{"formula": "V_Mo in a-Mo2C", "case": "site average", "xc": "PBEsol on r2SCAN geometries", "remark": "not checked against measurements; a learned potential made the glass; sites were chosen for an easy hop of the host's atom", "barrier for a neighbouring Mo atom to hop in [eV]": 0.80}